rhombohedral Al2B3P4N (R3m, rhombohedral)
functional: PET-OMAD-S (machine-learned potential)
remark: without LO-TO splitting
ω_max(Γ): 958 cm-1

In2MnSnS4 (I-42m)
functional: r2SCAN+rVV10
enthalpy of formation: -0.61 eV per atom

ZrVW2 (P4/mmm), on the lattice of NbVW2
functional: r2SCAN
average distance from each atom to its closest neighbor: 2.689 Å
mean distance between the zirconium site and the 8 closest atoms: 2.814 Å

monoclinic K2CdBr2Cl2 (C2/m, monoclinic), under biaxial strain of -1.5% in the (001) plane
functional: DD-r2SCANH
theoretical band gap Eg: 6.39 eV